Calculated properties

gaseous C2H, name: ethynyl radical by ωB97M-V//ωB97X-D3(BJ) => weight of C-centered 2p orbitals in the vertical-ionization hole orbital 94 %, residual weight of the vertically ionized orbital after projecting out the occupied free-atom shells 6 %, root-mean-square (RMS) radius of the orbital from which the electron is removed in vertical ionization 1.1 Å
gaseous Ga(MeCp)Me2, name: dimethyl(methylcyclopentadienyl)gallium by ωB97M-V//ωB97X-D3(BJ) => weight of C-centered 2p orbitals in the vertical-ionization hole orbital 88 %, weight of H-centered 1s orbitals in the vertical-ionization hole orbital 5 %, root-mean-square (RMS) radius of the orbital from which the electron is removed in vertical ionization 2.0 Å
gaseous GeCl3(OPh), name: trichloro(phenoxy)germane by ωB97M-V//ωB97X-D3(BJ) => weight of C-centered 2p orbitals in the vertical-ionization hole orbital 85 %, weight of O-centered 2p orbitals in the vertical-ionization hole orbital 10 %, root-mean-square (RMS) radius of the orbital from which the electron is removed in vertical ionization 1.9 Å
gaseous 1,2,4,5-C6H2F4, name: 1,2,4,5-tetrafluorobenzene by ωB97M-V//ωB97X-D3(BJ) => weight of C-centered 2p orbitals in the vertical-ionization hole orbital 73 %, weight of F-centered 2p orbitals in the vertical-ionization hole orbital 23 %, residual weight of the vertically ionized orbital after projecting out the occupied free-atom shells 5 %, root-mean-square (RMS) radius of the orbital from which the electron is removed in vertical ionization 1.9 Å
gaseous FeCp(OH), name: (cyclopentadienyl)(hydroxo)iron by ωB97M-V//ωB97X-D3(BJ) (remark: spin-contaminated) => weight of C-centered 2p orbitals in the vertical-ionization hole orbital 74 %, weight of Fe-centered 3d orbitals in the vertical-ionization hole orbital 16 %, weight of O-centered 2p orbitals in the vertical-ionization hole orbital 8 %, root-mean-square (RMS) radius of the orbital from which the electron is removed in vertical ionization 1.9 Å
gaseous SiCl3(OSiMe3), name: trichloro(trimethylsiloxy)silane by ωB97M-V//ωB97X-D3(BJ) => weight of C-centered 2p orbitals in the vertical-ionization hole orbital 55 %, weight of O-centered 2p orbitals in the vertical-ionization hole orbital 18 %, weight of Si-centered 3p orbitals in the vertical-ionization hole orbital 10 %, weight of H-centered 1s orbitals in the vertical-ionization hole orbital 6 %, weight of Cl-centered 3p orbitals in the vertical-ionization hole orbital 5 %, root-mean-square (RMS) radius of the orbital from which the electron is removed in vertical ionization 2.1 Å
gaseous PtHMe3, name: hydridotrimethylplatinum by ωB97M-V//ωB97X-D3(BJ) => weight of C-centered 2p orbitals in the vertical-ionization hole orbital 48 %, weight of H-centered 1s orbitals in the vertical-ionization hole orbital 39 %, weight of C-centered 2s orbitals in the vertical-ionization hole orbital 4 %, root-mean-square (RMS) radius of the orbital from which the electron is removed in vertical ionization 2.0 Å
gaseous InMe3(PMe3), name: trimethyl(trimethylphosphine)indium by ωB97M-V//ωB97X-D3(BJ) => weight of C-centered 2p orbitals in the vertical-ionization hole orbital 76 %, weight of In-centered 5p orbitals in the vertical-ionization hole orbital 11 %, weight of H-centered 1s orbitals in the vertical-ionization hole orbital 5 %, weight of C-centered 2s orbitals in the vertical-ionization hole orbital 5 %, root-mean-square (RMS) radius of the orbital from which the electron is removed in vertical ionization 2.1 Å
gaseous AlMe3(AsH3), name: (arsine)trimethylaluminium by ωB97M-V//ωB97X-D3(BJ) => weight of C-centered 2p orbitals in the vertical-ionization hole orbital 77 %, weight of Al-centered 3p orbitals in the vertical-ionization hole orbital 9 %, weight of H-centered 1s orbitals in the vertical-ionization hole orbital 7 %, weight of C-centered 2s orbitals in the vertical-ionization hole orbital 5 %, root-mean-square (RMS) radius of the orbital from which the electron is removed in vertical ionization 1.9 Å
gaseous RhCp(CO)(NCMe), name: (acetonitrile)(carbonyl)(cyclopentadienyl)rhodium by ωB97M-V//ωB97X-D3(BJ) => weight of C-centered 2p orbitals in the vertical-ionization hole orbital 47 %, weight of Rh-centered 4d orbitals in the vertical-ionization hole orbital 46 %, weight of O-centered 2p orbitals in the vertical-ionization hole orbital 4 %, root-mean-square (RMS) radius of the orbital from which the electron is removed in vertical ionization 2.0 Å
gaseous c-C4H7F, name: fluorocyclobutane by ωB97M-V//ωB97X-D3(BJ) => weight of C-centered 2p orbitals in the vertical-ionization hole orbital 58 %, weight of H-centered 1s orbitals in the vertical-ionization hole orbital 21 %, weight of F-centered 2p orbitals in the vertical-ionization hole orbital 17 %, root-mean-square (RMS) radius of the orbital from which the electron is removed in vertical ionization 1.7 Å
gaseous Ir(MeCp)(CO)2, name: dicarbonyl(methylcyclopentadienyl)iridium by ωB97M-V//ωB97X-D3(BJ) => weight of C-centered 2p orbitals in the vertical-ionization hole orbital 56 %, weight of Ir-centered 5d orbitals in the vertical-ionization hole orbital 27 %, weight of O-centered 2p orbitals in the vertical-ionization hole orbital 13 %, root-mean-square (RMS) radius of the orbital from which the electron is removed in vertical ionization 2.1 Å
gaseous ZrF4(C2H4), name: (ethylene)tetrafluorozirconium by ωB97M-V//ωB97X-D3(BJ) => weight of C-centered 2p orbitals in the vertical-ionization hole orbital 85 %, weight of F-centered 2p orbitals in the vertical-ionization hole orbital 10 %, residual weight of the vertically ionized orbital after projecting out the occupied free-atom shells 4 %, root-mean-square (RMS) radius of the orbital from which the electron is removed in vertical ionization 1.6 Å
gaseous PtMe2(cod), name: (1,5-cyclooctadiene)dimethylplatinum by ωB97M-V//ωB97X-D3(BJ) => weight of C-centered 2p orbitals in the vertical-ionization hole orbital 45 %, weight of Pt-centered 5d orbitals in the vertical-ionization hole orbital 38 %, weight of Pt-centered 6s orbitals in the vertical-ionization hole orbital 11 %, root-mean-square (RMS) radius of the orbital from which the electron is removed in vertical ionization 1.8 Å
gaseous CHFBr, name: bromofluoromethyl radical by ωB97M-V//ωB97X-D3(BJ) => weight of C-centered 2p orbitals in the vertical-ionization hole orbital 56 %, weight of Br-centered 4p orbitals in the vertical-ionization hole orbital 23 %, weight of F-centered 2p orbitals in the vertical-ionization hole orbital 11 %, weight of C-centered 2s orbitals in the vertical-ionization hole orbital 5 %, root-mean-square (RMS) radius of the orbital from which the electron is removed in vertical ionization 1.5 Å
gaseous InMe3(NHMe2), name: (dimethylamine)trimethylindium by ωB97M-V//ωB97X-D3(BJ) => weight of C-centered 2p orbitals in the vertical-ionization hole orbital 76 %, weight of In-centered 5p orbitals in the vertical-ionization hole orbital 11 %, weight of H-centered 1s orbitals in the vertical-ionization hole orbital 5 %, weight of C-centered 2s orbitals in the vertical-ionization hole orbital 5 %, root-mean-square (RMS) radius of the orbital from which the electron is removed in vertical ionization 2.1 Å
gaseous BMe3(NCMe), name: (acetonitrile)trimethylboron by ωB97M-V//ωB97X-D3(BJ) => weight of C-centered 2p orbitals in the vertical-ionization hole orbital 65 %, weight of B-centered 2p orbitals in the vertical-ionization hole orbital 16 %, weight of H-centered 1s orbitals in the vertical-ionization hole orbital 14 %, root-mean-square (RMS) radius of the orbital from which the electron is removed in vertical ionization 1.8 Å
gaseous Al(acac)3, name: tris(acetylacetonato)aluminium by ωB97M-V//ωB97X-D3(BJ) => weight of C-centered 2p orbitals in the vertical-ionization hole orbital 60 %, weight of O-centered 2p orbitals in the vertical-ionization hole orbital 35 %, root-mean-square (RMS) radius of the orbital from which the electron is removed in vertical ionization 1.7 Å
gaseous cyclohexene by ωB97M-V//ωB97X-D3(BJ) => weight of C-centered 2p orbitals in the vertical-ionization hole orbital 86 %, weight of H-centered 1s orbitals in the vertical-ionization hole orbital 13 %, root-mean-square (RMS) radius of the orbital from which the electron is removed in vertical ionization 1.6 Å
gaseous RhCp(chd), name: (1,3-cyclohexadiene)(cyclopentadienyl)rhodium by ωB97M-V//ωB97X-D3(BJ) => weight of C-centered 2p orbitals in the vertical-ionization hole orbital 61 %, weight of Rh-centered 4d orbitals in the vertical-ionization hole orbital 31 %, root-mean-square (RMS) radius of the orbital from which the electron is removed in vertical ionization 2.1 Å
gaseous 2-C5F8, name: octafluoro-2-pentyne by ωB97M-V//ωB97X-D3(BJ) => weight of C-centered 2p orbitals in the vertical-ionization hole orbital 84 %, weight of F-centered 2p orbitals in the vertical-ionization hole orbital 10 %, residual weight of the vertically ionized orbital after projecting out the occupied free-atom shells 5 %, root-mean-square (RMS) radius of the orbital from which the electron is removed in vertical ionization 1.5 Å
gaseous Rh(MeCp)(C2H4)2, name: bis(ethylene)(methylcyclopentadienyl)rhodium by ωB97M-V//ωB97X-D3(BJ) => weight of C-centered 2p orbitals in the vertical-ionization hole orbital 73 %, weight of Rh-centered 4d orbitals in the vertical-ionization hole orbital 22 %, root-mean-square (RMS) radius of the orbital from which the electron is removed in vertical ionization 2.1 Å
gaseous BMe2(OH), name: hydroxydimethylborane by ωB97M-V//ωB97X-D3(BJ) => weight of C-centered 2p orbitals in the vertical-ionization hole orbital 56 %, weight of O-centered 2p orbitals in the vertical-ionization hole orbital 15 %, weight of B-centered 2p orbitals in the vertical-ionization hole orbital 12 %, weight of H-centered 1s orbitals in the vertical-ionization hole orbital 9 %, root-mean-square (RMS) radius of the orbital from which the electron is removed in vertical ionization 1.7 Å
gaseous Si(tBu)Cl3, name: (tert-butyl)trichlorosilane by ωB97M-V//ωB97X-D3(BJ) => weight of C-centered 2p orbitals in the vertical-ionization hole orbital 48 %, weight of Cl-centered 3p orbitals in the vertical-ionization hole orbital 24 %, weight of H-centered 1s orbitals in the vertical-ionization hole orbital 16 %, weight of Si-centered 3p orbitals in the vertical-ionization hole orbital 6 %, root-mean-square (RMS) radius of the orbital from which the electron is removed in vertical ionization 2.1 Å
gaseous ZnMeEt, name: ethyl(methyl)zinc by ωB97M-V//ωB97X-D3(BJ) => weight of C-centered 2p orbitals in the vertical-ionization hole orbital 81 %, weight of H-centered 1s orbitals in the vertical-ionization hole orbital 8 %, weight of C-centered 2s orbitals in the vertical-ionization hole orbital 5 %, residual weight of the vertically ionized orbital after projecting out the occupied free-atom shells 4 %, root-mean-square (RMS) radius of the orbital from which the electron is removed in vertical ionization 2.1 Å
gaseous Ir(CO)4, name: tetracarbonyliridium by ωB97M-V//ωB97X-D3(BJ) => weight of C-centered 2p orbitals in the vertical-ionization hole orbital 49 %, weight of O-centered 2p orbitals in the vertical-ionization hole orbital 23 %, weight of Ir-centered 5d orbitals in the vertical-ionization hole orbital 11 %, weight of C-centered 2s orbitals in the vertical-ionization hole orbital 7 %, residual weight of the vertically ionized orbital after projecting out the occupied free-atom shells 9 %, root-mean-square (RMS) radius of the orbital from which the electron is removed in vertical ionization 2.2 Å
gaseous SiEt3Cl, name: chlorotriethylsilane by ωB97M-V//ωB97X-D3(BJ) => weight of C-centered 2p orbitals in the vertical-ionization hole orbital 54 %, weight of Cl-centered 3p orbitals in the vertical-ionization hole orbital 19 %, weight of H-centered 1s orbitals in the vertical-ionization hole orbital 13 %, weight of Si-centered 3p orbitals in the vertical-ionization hole orbital 9 %, root-mean-square (RMS) radius of the orbital from which the electron is removed in vertical ionization 2.2 Å
gaseous Al(vinyl)3, name: trivinylaluminium by ωB97M-V//ωB97X-D3(BJ) => weight of C-centered 2p orbitals in the vertical-ionization hole orbital 65 %, weight of H-centered 1s orbitals in the vertical-ionization hole orbital 18 %, weight of Al-centered 3p orbitals in the vertical-ionization hole orbital 10 %, weight of C-centered 2s orbitals in the vertical-ionization hole orbital 6 %, root-mean-square (RMS) radius of the orbital from which the electron is removed in vertical ionization 2.1 Å
gaseous In(allyl)3, name: tris(allyl)indium by ωB97M-V//ωB97X-D3(BJ) => weight of C-centered 2p orbitals in the vertical-ionization hole orbital 86 %, weight of In-centered 5p orbitals in the vertical-ionization hole orbital 6 %, root-mean-square (RMS) radius of the orbital from which the electron is removed in vertical ionization 2.5 Å
gaseous GaH2Ph, name: dihydrido(phenyl)gallium by ωB97M-V//ωB97X-D3(BJ) => weight of C-centered 2p orbitals in the vertical-ionization hole orbital 98 %, root-mean-square (RMS) radius of the orbital from which the electron is removed in vertical ionization 1.8 Å
gaseous 2-C4F6, name: hexafluoro-2-butyne by ωB97M-V//ωB97X-D3(BJ) => weight of C-centered 2p orbitals in the vertical-ionization hole orbital 84 %, weight of F-centered 2p orbitals in the vertical-ionization hole orbital 10 %, residual weight of the vertically ionized orbital after projecting out the occupied free-atom shells 6 %, root-mean-square (RMS) radius of the orbital from which the electron is removed in vertical ionization 1.4 Å
gaseous C3F3, name: trifluoropropargyl radical by ωB97M-V//ωB97X-D3(BJ) => weight of C-centered 2p orbitals in the vertical-ionization hole orbital 65 %, weight of F-centered 2p orbitals in the vertical-ionization hole orbital 20 %, weight of C-centered 2s orbitals in the vertical-ionization hole orbital 10 %, residual weight of the vertically ionized orbital after projecting out the occupied free-atom shells 5 %, root-mean-square (RMS) radius of the orbital from which the electron is removed in vertical ionization 1.8 Å